Simulation summary

According to MS-PBEl, a H atom occupying an O lattice site in beta-BeO (1 in 32) (remark: doubtful: it includes the strain energy of another functional's geometry) has a substitutional energy of 8.72 eV.

According to optB88-vdW, Pd substituting for Au in CoAuSn6 [R-3] (1 in 4) (remark: doubtful: it includes the strain energy of another functional's geometry) has a substitutional energy of -0.25 eV.

According to PBEsol, C substituting for As (site 5 of 5) in In8PAs7 [Pmm2] (1 in 14) has a substitutional energy of 3.21 eV.

According to MACE-MPA-0 (machine-learned potential), Ag substituting for Ca in Ca2TeF2 [I4/mmm] (1 in 10) has a substitutional energy of 3.98 eV.

According to PET-OMat-S+D3(BJ) (machine-learned potential), Sb substituting for Mg (next to 3 Se and 1 Te) in Mg2Cd4Se3Te3 [Cm] (1 in 6) has a substitutional energy of 3.10 eV.

According to HSE06, a Li atom occupying an Ir lattice site in IrSn [P$\bar{3}$m1] (1 in 18) has a substitutional energy of -0.09 eV.

At the r2SCAN level, Te substituting for Se (next to 3 Ag, 1 Bi and 2 Sb) in Ag2BiSbSe4 [Imma] (1 in 16) shows a substitutional energy of 0.33 eV.

At the PBEsol level, Mg on a lattice site (site 1 of 2) in 4H-Ag (1 in 48) shows a substitutional energy of -0.67 eV.

According to r2SCAN, Se substituting for Te (next to 2 In, 1 La and 3 Sr) in Sr2LaInTe4 [P2/m] (1 in 16) has a substitutional energy of -0.49 eV.

At the SevenNet-l3i5 (machine-learned potential) level, In substituting for Sb in Sn4SbAs2 [I-42m] (1 in 5) shows a substitutional energy of 0.40 eV.

At the r2SCAN level, a Ge atom occupying a P lattice site in Rb$_4$CdP$_2$ [R$\bar{3}$m] (1 in 8) shows a substitutional energy of 1.66 eV.

At the r²SCAN+rVV10 level, a Ti atom occupying an In lattice site (site 8 of 8) in In$_8$As$_5$Sb$_3$ [Pm] (1 in 16) (remark: doubtful: it includes the strain energy of another functional's geometry) shows a substitutional energy of 0.28 eV.

According to optB88-vdW, a Cs atom occupying a K lattice site in KAg$_2$AlF$_6$ [R$\bar{3}$] (1 in 4) (remark: doubtful: it includes the strain energy of another functional's geometry) has a substitutional energy of 0.34 eV.

According to r²SCAN+rVV10, a P atom occupying a S lattice site (site 3 of 3) in MgLa$_3$AlS$_7$ [P6$_3$] (1 in 14) has a substitutional energy of 3.17 eV.

At the r²SCAN+D3(BJ) level, Au substituting for Zn in CdZnSi2As4 [I-4] (1 in 8) shows a substitutional energy of 1.40 eV.

At the r²SCAN+rVV10 level, a Mo atom occupying a vanadium lattice site in VRu$_2$Si [P4/mmm] (1 in 8) (remark: doubtful) shows a substitutional energy of 1.95 eV.